First-principles data

At the r2SCAN level, Lu7ScHf6N14 in R-3 shows a density of 12.26 g/cm³, an energy above competing phases of -2 meV/atom, a cohesive energy of 7.04 eV/atom and a states at Fermi level of 0.20 per eV per atom. According to r2SCAN, RbLa3Hf4Ta2Te2O24 in P-3 has a net moment of 0.00 μB/atom. According to r2SCAN+rVV10, HgSn13Se26 in R-3 has a shear modulus of 19 GPa and a Young's modulus of 48 GPa. At the r2SCAN level, H at an interstitial site in CaGd7Al7SiO24 in P1 shows a binding energy of one added H atom of -3.58 eV, a volume that one added H atom takes up of 3.4 Å³ and a change of the cell's net moment with one H atom added of 1 μB. At the r2SCAN level, Ag16Hg7RhSi8O32 in Cmm2 shows a density of 7.28 g/cm³, an energy above competing phases of 104 meV/atom, a cohesive energy of 4.08 eV/atom and a states at Fermi level of 0.12 per eV per atom. According to HSEsol, ordered TlMg6Zn6Te6.5Se6.5 in P1 has an energy above competing phases of 67 meV/atom. At the r2SCAN level, Ta2ReOs4GeB2 in P4/mbm shows a volume of 13.1 Å³/atom. At the r2SCAN+rVV10 level, Cs3AuI2 in P4/mmm shows an energy of formation of -1.30 eV/atom. At the r2SCAN level, LaPt4B in P6/mmm shows a volume of 16.7 Å³/atom. According to r2SCAN, CsAl3Si2F18 in P3m1 has a calculated band gap of 7.35 eV. At the PBEsol level, Dy5Lu3Ir2In2 in F-43m shows a bulk modulus of 75 GPa. At the r2SCAN level, Y2CoSiI2 in R3m shows a bulk modulus of 23 GPa. According to r2SCAN, Fr3WAsSe3(110) in Pnma (remark: perhaps lowered by a distortion) has a surface energy of 0.17 J/m2. According to r2SCAN+D4, Y2Cu2O2(OH)SeS in R3m has a shear modulus of 36 GPa and a Young's modulus of 94 GPa. According to HSE06, as a correction to r2SCAN+rVV10, Pb3O2(OH)2·H2O(101) in P42/nmc (against: GaAs) has an ionisation energy by HSE06 of 5.58 eV and an electron affinity by HSE06 of 1.62 eV. According to r2SCAN, TaMoB3(131) in Cmcm has a work function of 4.54 eV.